DFT results

Formula	Symmetry	Method	Remark	Lattice contribution to the thermal conductivity at 300 K (directional average, single isotope per element, r2SCAN + BTE) [W/m-K]
Mn2P2Ra	I4/mmm, No. 139	r2SCAN	without scattering by spins	5.35
GdH2Cl	R-3m	r2SCAN+rVV10	without scattering by spins	14.32